GaAl2PN2 in P3m1 | HSE06 | D(E) averaged from about 0.2 eV below to about 0.2 eV above E$_F$ 0.039 states/eV per atom
Al3B2As5 in R3m | r²SCAN | mean atomic volume 19.2 Å3/atom